Within HSE06, K2Ag2Cd2SeS3 (P1) (remark: doubtful: it includes the strain energy of another functional's geometry) is found to have a mixing energy relative to KAgCdSe2 and KAgCdS2 in the P2/c structure of 1.206 meV per atom.

Within r2SCAN, Ag1 Cd1 K1 S1 Se1 (P-1) (remark: doubtful: the cell and its end members may not have kept one structure) is found to have a mixing energy relative to KAgCdSe2 and KAgCdS2 in the P2/c structure of -0.24 meV per atom.